Simulation summary

r2SCAN+rVV10 run on rock salt GaN with Mg on 16.7% of the cation sites and Hf on 16.7% of the cation sites, stress-free, one quasi-random Ga32Mg8Hf8N48 cell finished: volume per cation site = 19.90 Å³
RPBE on r2SCAN+rVV10 geometries run on lone tantalum atom on a free-standing one-layer 1T-PtSe₂ membrane with one missing Se atom in the top face (remark: not checked against measurements; may not be converged; from below, a trap on the path costs more to leave; assumes that the spin changes freely) finished: barrier to pass through the sheet from where it lands (from above) = 2.68 eV, barrier to pass through the sheet from where it lands (from below) = 0.08 eV
ωB97X-D3(BJ) run on gaseous MoCpF⁻, doublet, anion of: (cyclopentadienyl)fluoromolybdenum finished: zero-point energy = 2.287 eV
a collision-limit estimate on ωB97M(2)//PBE0-D3(BJ) run on gas-phase reaction Sn(OtBu)2 → Sn(OtBu) + OtBu (remark: not checked against measurements) finished: log10 of an upper bound on the high-pressure rate constant in s⁻¹ (200 °C) = -19.3, log10 of an upper bound on the high-pressure rate constant in s⁻¹ (300 °C) = -12.4, log10 of an upper bound on the high-pressure rate constant in s⁻¹ (400 °C) = -7.6
scalar-relativistic ωB97M-V run on isolated P⁰–Tl⁰ atom pair, collision treated classically, repulsive wall only, lowest state found, as a function of relative translational energy (remark: not checked against measurements) finished: momentum-transfer cross section (at 100 eV) = 4.21 Å², momentum-transfer cross section (at 300 eV) = 2.63 Å², momentum-transfer cross section (at 1000 eV) = 1.42 Å², momentum-transfer cross section (at 3000 eV) = 0.717 Å²
ωB97M-V/C-PCM//B3LYP-D4 run on reaction HCl + Zr(OH)₃(OZrF(OH)₂) → ZrFCl(OH)₂ + Zr(OH)₄ in aqueous solution, solutes in molecular (undissociated) form, 1 M in pure water, implicit solvation only (remark: checked against only a few measurements) finished: Gibbs energy of reaction at 25 °C = -31.7 kJ/mol
DFT (r2SCAN) run on interfacial S in coherently matched Ir(111)/Ru(0001), most stable site, one solute atom per 0.77 nm², matched at 1:1 surface cells, rotated by 0°, Ru strained by 0.5% and 0.5% (remark: an idealized interface, with no sites tried inside the Ru) finished: shortest S-Ru distance from the solute = 2.27 Å, shortest S-Ir distance from the solute = 2.81 Å, Bader charge of the S solute = -0.32 e, Voronoi volume of the S solute = 14.3 Å³
LAK ΔSCF on r2SCAN geometries run on amorphous multicomponent oxide with In, Ga and Zn cations in a mole ratio of 3:1:1, In atom (with a share of the trapped electrons; neighbours O at 2.10, 2.13, 2.14 and 2.22 Å; nearest metal In at 3.05 Å; 1.91 Å from the defect) at an O vacancy (charge 0; the missing O was bonded to 3 In; nearest metals In at 1.9 Å, In at 1.9 Å, In at 2.0 Å, Ga at 3.5 Å and In at 3.8 Å) (remark: not checked against measurements; a learned potential made the glass) finished: core-level In 3d binding-energy shift (relative to its element's mean in the defect-free film) = 0.06 eV
rev-vdW-DF2//r2SCAN+rVV10 run on clean Ge(001)-(2×1) surface, reaction B (adatom) + Ge (top layer) → B (top layer) + Ge (adatom) (incorporation of an adatom), slab model with a 2.56 nm² lateral cell (remark: not checked against measurements; includes a rearrangement of the surface) finished: incorporation energy (negative if favourable) = -0.97 eV
rev-vdW-DF2 run on HCN on Ir(211) finished: zero-point energy change on adsorption = 0.05 eV, net Bader charge on the adsorbate = -0.39 e, work function change on adsorption (one adsorbate per 1.09 nm²) = -0.40 eV, highest harmonic wavenumber of the adsorbate = 3081 cm-1
DD-r2SCAN run on beta-Si₃N₄, substitutional Rh on the Si site, spin-polarized, total moment 2 μB at charge state -1 and 3 μB at charge state -2 (remark: such barriers missed their lab check, and real ones can be far lower) finished: classical capture barrier from the configuration-coordinate curves (electron capture at charge -1) = 1.71 eV, Marcus capture barrier (electron capture at charge -1) = 1.80 eV, Marcus capture barrier (hole capture at charge -2) = 2.22 eV
r2SCAN+rVV10 run on wurtzite AlN with Mg on 16.7% of the cation sites and Ta on 8.33% of the cation sites, (0001) film at -3% biaxial strain, one quasi-random Al36Mg8Ta4N48 cell (remark: not checked against measurements) finished: longitudinal sound speed along c at open circuit = 9.58 km/s
HSE06-D3(BJ)//r2SCAN+rVV10 run on a-SiO₂ (4.1 OH/nm²), reaction O-H* + SiMe(NMe2)3 → O-SiMe(NMe2)2* + HNMe2 (SiMe(NMe2)3 = tris(dimethylamino)(methyl)silane), 1.45 nm² of surface per supercell (remark: r2SCAN+rVV10 missed its lab check on barriers; one patch of a glass that a learned potential made; the slab has a lower form) finished: activation barrier (from the adsorbed state) = 0.81 eV, transition-state energy (relative to the separated reactants) = -0.46 eV, largest barrier from a minimum on the path itself = 1.01 eV
HSE06 + transition-state theory with a kT/h prefactor run on dangling bond of Si3≡C• type near the SiO₂ interface with both polar faces of 4H-SiC (model 3), 0.8 Å into the 4H-SiC from interface 2, the C face, (000-1), of 4H-SiC against SiO2, total charge 0, reaction: C• + H2 → C-H + H (remark: one path at one site in one model; this method missed its lab check) finished: log10 of the zero-point-corrected reverse rate per second (at 125 °C) = 10.8, log10 of the zero-point-corrected reverse rate per second (at 400 °C) = 11.9
r2SCAN+rVV10 run on free-standing α-Al₂O₃ in the corundum structure (R3̄c, (101̄0) slab, thickness = 12 cation layers), 4.8 × 4.8 × 13.0 Å cell setting, +2% equibiaxial strain, adsorbate-free (remark: not checked against measurements) finished: mean cation Bader charge in cation layer 1 (counted from the surface, mean of both faces) = 2.47 e, mean cation Bader charge in cation layer 2 (counted from the surface, mean of both faces) = 2.52 e, mean cation Bader charge in cation layer 3 (counted from the surface, mean of both faces) = 2.52 e, mean cation Bader charge in cation layer 4 (counted from the surface, mean of both faces) = 2.52 e, mean cation Bader charge in cation layer 5 (counted from the surface, mean of both faces) = 2.52 e, mean cation Bader charge in cation layer 6 (counted from the surface, mean of both faces) = 2.52 e
LC-ωPBE-D3(BJ)/SMD//B3LYP-D4 run on splitting of Si(OSiH₃)F₂-OSiH₃ (model cluster for SiO₂) at its Si–O bond by the HF₂⁻ anion together with the NH₄⁺ cation in aqueous medium, 3 additional explicit water molecules, 1 M preassociated etchant, associative pathway (remark: this method missed its lab check) finished: Gibbs energy of the reactant complex relative to the separated reactants (25 °C) = 25.2 kJ/mol, Gibbs energy of the first transition state relative to the separated reactants (Si-F forms, 25 °C) = 29.4 kJ/mol, Gibbs energy of the first intermediate relative to the separated reactants (adduct, 25 °C) = 11.5 kJ/mol, Gibbs energy of the second transition state relative to the separated reactants (Si-F forms and 3 H transfers, 25 °C) = 36.9 kJ/mol, Gibbs energy of the second intermediate relative to the separated reactants (adduct, 25 °C) = 3.7 kJ/mol, Gibbs energy of the third transition state relative to the separated reactants (Si-O breaks, 25 °C) = 22.5 kJ/mol